Calculated properties

* RuCoCu, thin film exposing the (10-10) face, approximately 9 Å thick, with Pd on the outermost Cu sites: DFT-HSE06 (remark: doubtful) electron work function 4.43 eV
* ScInAl, thin film exposing the (11-20) face, approximately 14 Å thick, with Cd on the outermost Al sites: DFT-HSE06 electron work function 4.36 eV
* MoVS3Se (Cm), sheet, 1 layer: rVV10 (remark: doubtful) electron work function 6.02 eV
* (11-20)-oriented PdNiCuIn2 surface (P3m1), 4.3-Å-thick slab: DFT-HSE06 electron work function 4.29 eV
* (1 0 1)-oriented TiNb2 surface (I4/mmm), 12.4-Å-thick slab: optB88-vdW electron work function 3.22 eV
* Y6GaSn2 (P-62m), (10-10) surface, 7.1 Å film: DFT-r2SCAN electron work function 3.08 eV
* MnGe2 (I4/mcm), (101) surface, 13.2 Å film: MS0 electron work function 4.42 eV
* (1 0 0)-oriented VO surface (P4/nmm), 7.0-Å-thick slab: WC electron work function 3.40 eV
* Ta4InSe4S4 (F-43m), (001) surface, 10.4 Å film: TM electron work function 4.57 eV
* MoSi2-type Au2Al (I4/mmm), (100) surface, 11.7 Å film: DFT-r2SCAN electron work function 4.58 eV
* (1 0 0)-oriented V2Al3 surface (P4/m), 9.0-Å-thick slab: HISS electron work function 3.75 eV
* MoPt2Si2Ge, thin film exposing the (010) face, ~9 Å thick, indexed on the ordered crystal's axes, outermost Si replaced by Ni: DFT-HSE06 electron work function 4.64 eV
* BaAgSi, thin film exposing the (11-20) face, ~11 Å thick, indexed on the ordered crystal's axes, outermost Ag replaced by Au: vdW-DF3-opt1 electron work function 3.41 eV
* SrZn2Al2 (I4/mmm), (100) surface, 4.2 Å film: DFT-r2SCAN electron work function 3.37 eV
* (1 0 0)-oriented SrPdAuSi2 surface (I-4m2), 8.7-Å-thick slab: HISS electron work function 4.01 eV
* (1 0 1)-oriented ScW surface (P4/nmm), 11.8-Å-thick slab: SG4 electron work function 3.88 eV
* (10-10)-oriented Nb2V3Al surface (P63/mmc), 4.2-Å-thick slab: r²SCAN+rVV10 electron work function 3.65 eV
* (1 0 0)-oriented TiTaCu surface (P4/nmm), 8.0-Å-thick slab: HSEsol electron work function 3.63 eV
* Mn4GaAl, thin film exposing the (100) face, ~8 Å slab cut parallel to {110} of the tetragonal parent structure, with Si occupying the outermost Al sites: DFT-r2SCAN (remark: doubtful) electron work function 4.56 eV
* (1 1 0)-oriented MnFe3CoNi surface (P4mm), 3.5-Å-thick slab: DFT-PBEsol electron work function 4.64 eV
* (1 1 0)-oriented ZrNb3C2N2 surface (P4/mmm), 8.9-Å-thick slab: DFT-PBEsol electron work function 3.22 eV
* Ir2Rh (P4/mmm), (110) surface, 7.6 Å film: DFT-r2SCAN electron work function 5.46 eV
* (11-20)-oriented Mo2CoNiSi2 surface (R3m), 5.8-Å-thick slab: HSE12s electron work function 4.45 eV
* ScV2B6 (P6/mmm), (10-10) surface, 9.1 Å film: DFT-r2SCAN electron work function 5.42 eV